Calculated properties

InP(110), clean surface, band of the Hf-Cl stretch of Cl bonded to Hf (one mode per cell) at the reacting site after the step HfCl4 → HfCl3* + Cl*, in-plane cell area of 1.5 nm²
functional: rev-vdW-DF2
remark: the product may have lower forms
average bond length for the stretching mode: 2.296 Å

α-GaN, Cd_Ga–Mg_Ga center, charge 0, spin 1, about Cs symmetry, nucleus: N with 2 Ga at 1.92 Å, 1 Mg at 2.06 Å and 1 Cd at 2.21 Å, with the most spin
functional: DD-PBE0 on HSE06 geometries
a_iso(¹⁴N): 8.08 MHz
¹⁴N anisotropic hyperfine constant b (A∥ = a + 2b): 13.0 MHz
e²Qq/h (¹⁴N): 4.28 MHz
net spin within the atom's Voronoi cell: 0.614 electrons

interstitial Cl inside the layer in free-standing monolayer ZrNCl (β)
functional: r²SCAN+rVV10 + SOC
remark: the same atoms are lower as another defect; its charges may be different centres; such values missed their lab check
transition level ε(−1/0) measured from the VBM: 2.01 eV
transition level ε(−1/0) measured down from the CBM: 0.18 eV
ε(0/-1) − E_vac: -4.93 eV

Zn2SnO4 (P4122), with 25% of Sn replaced by Ta (3.1 × 10^21 cm^-3), regularly spaced neutral dopants, constrained to the pristine r2SCAN cell, no SO coupling
functional: TASK on r²SCAN geometries
remark: the same calculation in HSE06 missed its lab check; dopant states pin the Fermi level, so the carrier count is an estimate
optical band gap widening of the undoped host with the same number of electrons in the rigid-band model: 1.484 eV
optical effective mass m*_opt from rigidly filling the undoped host's conduction band with as many electrons: 0.541 m_e
rigid-band unscreened plasma energy of the pristine host at equal electron density: 2.29 eV

amorphous Ga-Zn-O with Ga:Zn = 2:1, O atom (neighbours Zn at 1.86 Å (which has 3 O), Ga at 1.90 Å (4 O), Ga at 1.90 Å (4 O); 3.92 Å from the defect) at an O vacancy (charge +2; the missing O was bonded to 2 Ga and 1 Zn; nearest metals Ga at 2.0 Å, Ga at 2.3 Å, Zn at 2.5 Å, Ga at 3.1 Å and Ga at 3.4 Å), smeared by 1 eV, energy axis anchored to the peak position measured for ZnO
functional: r²SCAN with half a core hole
remark: such values missed their lab check; a learned potential made the glass; includes a lasting rearrangement of the glass
O K-edge absorption onset at a cross section of 0.25 Mb: 532.46 eV
absorption-weighted mean photon energy ⟨E⟩ at the O K edge from 528 to 548 eV: 538.84 eV
E_peak of the O K-edge absorption (single peak): 534.7 eV

pristine rutile GeO2(110), etch step *GeBr2 + HBr(g) → *GeBr2-Br + H (on 1 O) (HBr splitting its H-Br bond; once the site has reacted with 2 HBr), simulation cell of 1.07 nm²
functional: HSE06-D3(BJ)//r²SCAN+rVV10
remark: not checked against measurements; other bonds change too; sensitive to the slab's thickness; the product isn't quite the equation's
energy of reaction (infinitely separated reactants to product): 0.15 eV

Ag substituting for Al at the Σ3 (111)[1-10] symmetric tilt grain boundary in CsCl-type NiAl, 3.52 solute atoms per nm²
functional: PBEsol + Landauer transport
remark: the same calculation in r2SCAN missed its lab check on pure metals' clean boundaries; may not be converged
ΔRA relative to the clean boundary: 0.126 fΩ m²
area-specific resistance: 0.805 fΩ m²
⟨R⟩, average electron reflection probability: 46.6 %
Landauer conductance per unit cross-sectional area: 0.5787 ×10¹⁵ S/m²

Al substituting for Ni at the coincidence interface of Si-terminated NiSi2(111) with Ta-terminated WC-type TaN(0001), one solute atom per 0.88 nm², matched at 7:12 surface cells, rotated by 10.9°, TaN strained by -1% and -1%
functional: RPBE
remark: not checked against measurements; an idealized interface, with no sites tried inside the TaN
energy change on moving the solute from a substitutional site in bulk NiSi2 to the most stable segregation site: -1.14 eV

clean, distorted cubic TaN(100) surface, C atom (bonded to 2 O and C, and to N of the surface) of intact adsorbed EtCOOH, 0.65 nm⁻² coverage
functional: RPBE ΔSCF on r²SCAN+rVV10 geometries
remark: not checked against measurements; the thin slab distorts; the surface is metastable, as it has a lower form; the slab is probably too thin, so it may be 0.4 eV off; at best metastable, as a reacted form is lower
ΔBE (C 1s, adsorbate-free surface WF added) vs. C bonded to 2 O and C in EtCOOH gas: -2.75 eV

GaInO4Zn in R3m, Rh_In, ordered model, charge q = 0, n_def = 1×10²⁰ cm⁻³
functional: HSE06 (partly with r²SCAN force constants) + T-matrix and Boltzmann transport
remark: the same calculation in r2SCAN missed its lab check; the real, disordered material conducts heat much less well
average phonon-defect scattering rate at 0.5 THz due to force-constant changes only: 0.0040 ns⁻¹
average phonon-defect scattering rate at 1 THz due to force-constant changes only: 0.060 ns⁻¹
average phonon-defect scattering rate at 1.5 THz due to force-constant changes only: 0.31 ns⁻¹
average phonon-defect scattering rate at 2 THz due to force-constant changes only: 0.93 ns⁻¹
average phonon-defect scattering rate at 3 THz due to force-constant changes only: 33 ns⁻¹
average phonon-defect scattering rate at 4 THz due to force-constant changes only: 26 ns⁻¹

formation of Hf(NH2)4 and Hf(OH)(NH2)3 from H2O and Hf(NH2)3(NHHf(NH2)3) in an aqueous medium, 1 M undissociated species in pure water, implicit solvent only
functional: DLPNO-CCSD(T)/CBS//B3LYP-D4 plus ωB97M-V/SMD solvation
remark: checked against only a few measurements
reaction free energy at 25 °C: -56.2 kJ mol⁻¹

hydrogen-passivated germanium (111) surface, reaction SiH3CH3(g) + H* → SiH2CH3* + H2(g) (exchange with a surface group; the two bonds swap partners) at a surface Ge atom, A = 1.25 nm² per surface cell
functional: RPBE//r²SCAN+rVV10
remark: not checked against measurements
energy barrier measured from the adsorbed state: 2.36 eV
transition-state energy relative to the separated reactants: 2.50 eV
reverse reaction barrier relative to the adsorbed product state: 2.50 eV
effective energy barrier including the desorption step (largest climb from any state to any later state): 2.50 eV

Si-N bond breaking by F⁻(aq) in SiCN modeled as a SiF3-NHCH3 cluster, with 3 extra explicit water molecules and 1 M etchant, via an associative route
functional: LC-ωPBE-D3(BJ)/SMD//B3LYP-D4
remark: this method missed its lab check
relative Gibbs energy of the pre-reactive complex (25 °C, separated reactants as zero): 28.7 kJ mol⁻¹
relative free energy ΔG of the adduct IM1 at 25 °C (separated reactants taken as zero): -20.2 kJ mol⁻¹
Gibbs free energy change from the separated reactants to the second intermediate, an adduct, at 25 °C: 18.6 kJ mol⁻¹
Int3 adduct free energy vs. free reactants (25 °C): -74.2 kJ mol⁻¹
G(TS4) − G(separated reactants) for Si-N cleavage at 25 °C: -24.5 kJ mol⁻¹
relative free energy of the product complex (PC) at 25 °C, with the sum of the isolated reactants set to zero: -69.5 kJ mol⁻¹

Na2Si2O5 with an amorphous structure, reaction Na-O + NH3 → Na-NH2 + H-O of one molecule with one Na-O bond, one scissile bond of 2.27 Å picked for a low-energy TS, attacked Na centre bearing 4 O, departing O bearing 1 Si and 3 Na at 88°, 120° and 139° to the scissile bond
functional: r²SCAN on r²SCAN+rVV10 geometries
remark: barely checked against measurements; a learned potential made the glass; other bonds change too; probably about 0.2 eV too low, to judge by coupled cluster on molecules; the search is unsure in glasses with a metal; a higher saddle may lie on the way
ΔE‡ relative to the molecule's lowest minimum beside the bond: 1.21 eV

transition state of the gas-phase abstraction Rh(Me-amd)(CO)2 + NH2 → Rh(CH3NC(CH2)NCH3)(CO)2 + NH3, doublet path; Me-amd: N,N'-dimethylacetamidinate
functional: ωB97X-D3(BJ)
interatomic distance R(C-H) of the cleaving bond: 1.30 Å
C–H Mayer BO (bond being broken): 0.57
r_N–H (forming bond): 1.30 Å
BO_Mayer(N–H) of the forming bond: 0.49

reaction 11/8 Mo5Si3(s) + MoOCl4(g) → 21/8 Mo3Si(s) + 1/2 SiO2(s) + SiCl4(g)
functional: r²SCAN+rVV10//rev-vdW-DF2
remark: this method missed its lab check, putting depositions too far uphill
reaction energy (electronic): -3.61 eV
Gibbs free energy change at 200 °C for gaseous reactants and products each at 1 bar: -3.37 eV
Gibbs free energy change at 300 °C for gaseous reactants and products each at 1 bar: -3.33 eV
Gibbs free energy change at 400 °C for gaseous reactants and products each at 1 bar: -3.28 eV

stepped silicon (001)-(2×1) surface, rebonded SB edge structure, all other surface sites capped by H, reaction Cl* + H* → HCl(g) (recombinative desorption) at two neighbouring rebonded atoms at a step's foot (Si-Cl and Ge-H), A = 4.73 nm² per surface cell
functional: r²SCAN+rVV10
remark: not checked against measurements
reaction energy including product desorption: 2.86 eV

Al6Re in Cmcm, rearranged defect that started as C on the Al site, started at the Al 8e position
functional: DFT-PBEsol
remark: not checked against measurements; a host atom left its site as it relaxed
ΔE_f relative to the most stable C site (Al-rich limit set by E_f = 0 for a native defect): 2.31 eV
ΔE_f relative to the most stable C site (Re-rich limit set by E_f = 0 for a native defect): 1.09 eV
formation energy relative to the most stable C site, at the midpoint of the chemical potential range: 1.31 eV

wurtzite Al0.67Sc0.33N(0001) thin-film capacitor with its top and bottom Pt(111) electrodes shorted together, 8 cation monolayers, zigzag cation ordering, fcc Pt electrodes strained to the film's in-plane lattice, abrupt single-domain, electrode metal of the first plane at the top interface swapped for Ru, P pointing from the top interface toward the bottom one
functional: LDA on r²SCAN+rVV10 geometries
remark: not checked against measurements; an electrode reconstructed
electric field in the film perpendicular to the interfaces (positive in the polarisation direction): 3.3 MV/cm

(01-12) GaF3 at the fivefold site, reaction Ga(NMe3)* + NMe3(g) → Ga(NMe3)2* at a top Ga atom (originally bonded to 5 F), surface area of 2.01 nm² per cell
functional: rev-vdW-DF2//r²SCAN+rVV10
remark: not checked against measurements; a state may be metastable
reaction energy ΔE for taking up the ligand: 0.55 eV

W at the coincidence interface of Ir(111) with Si-terminated 3C-SiC(111), one solute atom per 0.77 nm², matched at 4:3 surface cells, rotated by 30°, SiC strained by 1.9% and 1.9%
functional: DFT-PBEsol
remark: the same calculation in r2SCAN missed its lab check; an idealized interface, with no sites tried inside the SiC; the conductor would break within itself first
free-surface minus interface segregation energy per solute atom (Rice-Wang, negative = embrittling), with the solute on the Ir fracture surface: -0.26 eV

ordered Hf0.5Zr0.5O2 in Pc, La_Hf–Sc_Hf center, polar orthorhombic phase, Hf and Zr in alternate (001) planes, charge -1, spin 1/2, about C1 symmetry, nucleus: Zr with 7 O at 2.03 to 2.30 Å, 3.96 Å from the atom with the most spin
functional: DD-PBE0 on HSE06 geometries
remark: this charge is never the stable one; the isotropic part lacks core polarization
b(⁹¹Zr) (axial hf coupling, A∥ = a + 2b): -5.56 MHz

PtF6(ads) → PtF5(ads) + F(ads) on the Pt(111) surface
functional: harmonic transition-state theory on r²SCAN+rVV10//rev-vdW-DF2
remark: the same calculation in rev-vdW-DF2 missed its lab check on barriers
log10 of the forward rate constant in s⁻¹ at 200 °C: 3.4
log10 of the forward rate constant in s⁻¹ at 300 °C: 5.1
log10 of the forward rate constant in s⁻¹ at 400 °C: 6.4
log10 of the reverse rate coefficient in s⁻¹ per surface site at 300 °C, for unit coverages of the reacting species: 1.3
log10 of the reactive sticking coefficient at 300 °C: 0.0

CH2N(CH2)CH2CH2N adsorbed on CoSi2(110) exposing both Co and Si atoms
functional: rev-vdW-DF2
net Bader charge of the adsorbate: -2.06 e
work function change upon adsorption at one adsorbate per 1.21 nm²: -1.07 eV
upper end of the adsorbate's harmonic vibrational spectrum: 3077 cm^-1